Y2CS (space group P63/mmc) was studied in r2SCAN meta-GGA, where its formation energy equals -1.57 eV per atom.
RbZnScBr6 (space group P312, #149) was studied in PET-OMAD-S (machine-learned potential), where its formation energy equals -1.56 eV per atom.
SrMgZrPt2 (space group I-4m2) was studied in BLYP, where its density of states within about 0.2 eV of the Fermi energy equals 0.761 states/eV per atom.
Ni4BC (space group P4/mmm) was studied in DFT (PBEsol), where its lowest zone-centre optic mode frequency (negative when imaginary) equals 74.11 cm^-1.
Within LAK, HgCd4Se4Te (space group Imm2, #44) (remark: doubtful: it includes the strain energy of another functional's geometry) is found to have a formation energy of -0.62 eV per atom.
BaTeI (space group Immm, #71) was studied in PET-MAD-S 1.6 (machine-learned potential), where its bulk elastic modulus equals 17 GPa.
MoWFe6Si4 (space group I4/mmm, #139) was studied in HSE03, where its calculated band-gap energy equals 0.00 eV.
BaSrZnSeO6 (space group F-43m) was studied in DFT (PBEsol), where its calculated band-gap energy equals 0.00 eV.